{"compound": "monoclinic HfO2", "space_group": "No. 14", "system": "Hf vacancy, total magnetic moment 1 μB for q = -1 and 0 μB for q = -2, metastable configuration at q = -2", "method": "DFT-r2SCAN", "remark": "one charge is never the lowest (negative U); one vibration describes it poorly; such values missed their lab check", "ħω_eff, charge state q = -1, along the -1/-2 configuration coordinate [meV]": 19, "S_HR in charge state -2, from the geometry of charge state -1": 56, "ħω_eff, charge state q = -2, along the -1/-2 configuration coordinate [meV]": 28, "emission FWHM at 0 K for electron capture in charge state -1 [eV]": 0.49}
{"compound": "beta-Si3N4", "system": "Pd substituting for Si, spin magnetic moments of 1 and 2 μB in charge states +1 and 0, respectively", "method": "DFT-r2SCAN", "remark": "the spin is unsure; such values missed their lab check", "ħω_eff, charge state q = +1, along the +1/0 configuration coordinate [meV]": 27, "energy released on relaxing charge state 0 from the equilibrium geometry of charge state +1 to its own [eV]": 0.55, "S_HR in charge state 0, from the geometry of charge state +1": 13, "ħω_eff, charge state q = 0, along the +1/0 configuration coordinate [meV]": 31, "emission FWHM at 0 K for electron capture in charge state +1 [eV]": 0.43}
{"compound": "InGaZnO4", "space_group": "No. 10", "system": "F interstitial defect, no cation disorder, net spin moment per supercell 1 μB in charge state 0 and 0 μB in charge state -1", "method": "HISS", "remark": "one vibration describes it poorly; such values missed their lab check", "ħω_eff, charge state q = 0, along the 0/-1 configuration coordinate [meV]": 22, "S_HR in charge state -1, from the geometry of charge state 0": 69, "ħω_eff, charge state q = -1, along the 0/-1 configuration coordinate [meV]": 28}